Calculations on gaseous Hf(NMe2)(OEt) (name: (dimethylamido)(ethoxo)hafnium) with CCSD(T)//ωB97X-D3(BJ) (remark: not checked against measurements) yield a vertical ionization energy of 6.32 eV and an adiabatic ionization energy of 6.02 eV.
Calculations on gaseous PtMe2(PMe3) (name: dimethyl(trimethylphosphine)platinum) with PBE0-D3(BJ)//ωB97X-D3(BJ) (remark: not checked against measurements) yield a vertical ionization energy of 7.60 eV, an adiabatic ionization energy of 6.96 eV, a vertical electron affinity of 0.18 eV, an adiabatic electron affinity of 0.35 eV and an anion vertical detachment energy of 0.63 eV.